{"compound": "(110)-oriented CaF2-type nickel disilicide surface", "system": "film 9.6 angstroms in thickness", "method": "DFT-LDA", "remark": "doubtful: it includes the strain energy of another functional's geometry", "surface energy [J/m2]": 1.58}
{"compound": "(001)-oriented B-phase vanadium(IV) oxide surface", "system": "film 12.3 angstroms in thickness", "method": "revPBE", "remark": "doubtful: it includes the strain energy of another functional's geometry", "surface energy [J/m2]": 0.31}
{"compound": "scandium orthotantalate (ScTaO4)", "space_group": "Cmmm, No. 65", "system": "(100) facet, film 10.0 angstroms in thickness", "method": "r2SCAN meta-GGA", "surface energy [J/m2]": 2.37}
{"compound": "indium metal (In)", "space_group": "Im-3m, No. 229", "system": "(110) facet, film 15.8 angstroms in thickness", "method": "DFT (PBE)", "remark": "doubtful: it includes the strain energy of another functional's geometry", "surface energy [J/m2]": 0.29, "experiment": "In (I4/mmm): mean surface energy 0.63 J/m² (generally measured just below melting point)"}
{"compound": "(111)-oriented L12 AlZr3 surface", "system": "film 7.6 angstroms in thickness", "method": "DFT-LDA", "remark": "doubtful: it includes the strain energy of another functional's geometry", "surface energy [J/m2]": 1.94}
{"compound": "W", "space_group": "Pm-3n", "system": "(001) surface, 3.1 Å film", "method": "PET-MAD-S 1.6 (machine-learned potential)", "surface energy [J/m2]": 3.62, "experiment": "W (Im-3m): mean surface energy 2.9 J/m² (crystal-vapour)"}
{"compound": "LiIO3", "space_group": "P63", "system": "(10-10) surface, 4.7 Å film", "method": "DFT (PBEsol)", "surface energy [J/m2]": 0.29}
{"compound": "(11-20)-oriented Zn4MnSe5 surface", "space_group": "R3m, No. 160", "system": "film 4.1 angstroms in thickness", "method": "r2SCAN meta-GGA", "surface energy [J/m2]": 0.36}
{"compound": "(10-10)-oriented hcp nickel surface", "system": "film 8.5 angstroms in thickness", "method": "r2SCAN+rVV10", "remark": "doubtful: it includes the strain energy of another functional's geometry", "surface energy [J/m2]": 2.46, "experiment": "Ni (Fm-3m): mean surface energy 2.28 J/m² (solid-vapor surface)"}
{"compound": "(11-20)-oriented Sn3CuAu2 surface", "space_group": "R-3c, No. 167", "system": "film 7.4 angstroms in thickness", "method": "DFT (PBE)", "remark": "doubtful: it includes the strain energy of another functional's geometry", "surface energy [J/m2]": 0.81}
{"compound": "(110)-oriented rock salt silver monochloride surface", "system": "film 9.6 angstroms in thickness", "method": "DFT (PBEsol)", "surface energy [J/m2]": 0.39}
{"compound": "(010)-oriented MnLi2O2F surface", "space_group": "Cc, No. 9", "system": "film 8.7 angstroms in thickness", "method": "LDA+U", "remark": "doubtful: it includes the strain energy of another functional's geometry", "surface energy [J/m2]": 1.70}
{"compound": "(010)-oriented SnAl2CdSb4 surface", "space_group": "Cm, No. 8", "system": "film 4.5 angstroms in thickness", "method": "vdW-DF", "remark": "doubtful: it includes the strain energy of another functional's geometry", "surface energy [J/m2]": 0.39}
{"compound": "(0001)-oriented β-trigermanium tetranitride surface", "system": "film 7.7 angstroms in thickness", "method": "DFT (PBE)", "remark": "doubtful: it includes the strain energy of another functional's geometry", "surface energy [J/m2]": 1.93}
{"compound": "(110)-oriented zinc blende cadmium monoxide surface", "system": "film 14.2 angstroms in thickness", "method": "MACE-MPA-0 (machine-learned potential)", "surface energy [J/m2]": 0.71, "experiment": "CdO (Fm-3m): mean surface energy 0.5 J/m² (rough surface enthalpy from heat of dissolution of powder, heat of solution calorimetry)"}
{"compound": "(010)-oriented Ti2ZrN3 surface", "space_group": "Immm, No. 71", "system": "film 6.5 angstroms in thickness", "method": "DFT (PBEsol)", "surface energy [J/m2]": 1.47}
{"compound": "(110)-oriented NiPdSi2 surface", "space_group": "Pmm2, No. 25", "system": "film 4.6 angstroms in thickness", "method": "DFT (PBEsol)", "surface energy [J/m2]": 1.06}
{"compound": "scandium sesquioxide (Sc2O3)", "space_group": "C2/m, No. 12", "system": "(100) facet, film 22.6 angstroms in thickness", "method": "rigid-ion Morse (force field)", "surface energy [J/m2]": 1.71}
{"compound": "(110)-oriented fluorite cadmium difluoride surface", "space_group": "Fm-3m, No. 225", "system": "film 5.8 angstroms in thickness", "method": "DFT (PBE)", "surface energy [J/m2]": 0.53}
{"compound": "(110)-oriented AlSc2Mg surface", "space_group": "Fm-3m, No. 225", "system": "film 9.7 angstroms in thickness", "method": "SevenNet-l3i5 (machine-learned potential)", "surface energy [J/m2]": 0.89}
{"compound": "(001)-oriented MnP-type palladium monosilicide surface", "space_group": "Pnma, No. 62", "system": "film 9.2 angstroms in thickness", "method": "DFT (PBE)", "remark": "doubtful: it includes the strain energy of another functional's geometry", "surface energy [J/m2]": 1.53}
{"compound": "(11-20)-oriented Ga2NAs surface", "space_group": "P3m1, No. 156", "system": "film 3.6 angstroms in thickness", "method": "DFT (PBE)", "surface energy [J/m2]": 0.02}
{"compound": "(100)-oriented ordered Mg0.5Zn0.5O surface", "space_group": "Pmn2_1, No. 31", "system": "film 8.2 angstroms in thickness", "method": "DFT (PBEsol)", "surface energy [J/m2]": 1.25}
{"compound": "(11-20)-oriented TiTaSi2 surface", "space_group": "R-3m, No. 166", "system": "film 7.1 angstroms in thickness", "method": "PET-OMat-S (machine-learned potential)", "surface energy [J/m2]": 1.76}
{"compound": "(001)-oriented TiHf2N3 surface", "space_group": "Immm, No. 71", "system": "film 4.7 angstroms in thickness", "method": "rev-vdW-DF2", "remark": "doubtful: it includes the strain energy of another functional's geometry", "surface energy [J/m2]": 3.31}
{"compound": "(11-20)-oriented ordered Cd0.4Zn0.6S surface", "space_group": "R3m, No. 160", "system": "film 7.8 angstroms in thickness", "method": "MACE-MPA-0 (machine-learned potential)", "surface energy [J/m2]": 0.31}
{"compound": "(010)-oriented ordered In0.5Ga0.25Al0.25N surface", "space_group": "Cm, No. 8", "system": "film 6.7 angstroms in thickness", "method": "PET-OMAD-S (machine-learned potential)", "surface energy [J/m2]": 1.58}
{"compound": "(010)-oriented ordered W0.5Mo0.5 surface", "space_group": "Cmmm, No. 65", "system": "film 4.5 angstroms in thickness", "method": "PBE+rVV10L", "remark": "doubtful: it includes the strain energy of another functional's geometry", "surface energy [J/m2]": 3.28}
{"compound": "(11-20)-oriented PtFeMn surface", "space_group": "P3m1, No. 156", "system": "film 3.9 angstroms in thickness", "method": "DFT-LDA", "remark": "doubtful", "surface energy [J/m2]": 2.93}
{"compound": "MoSi3C4", "space_group": "P3m1", "system": "(11-20) surface, 4.7 Å film", "method": "DFT (PBE)", "surface energy [J/m2]": 2.24}
{"compound": "(010)-oriented ordered Zr0.5Ti0.5N surface", "space_group": "Pmmn, No. 59", "system": "film 8.9 angstroms in thickness", "method": "MACE-MPA-0 (machine-learned potential)", "surface energy [J/m2]": 1.30}
{"compound": "(100)-oriented beta-NaFeO2-type zinc germanium dinitride surface", "system": "film 13.6 angstroms in thickness", "method": "PET-OMat-S (machine-learned potential)", "surface energy [J/m2]": 1.53}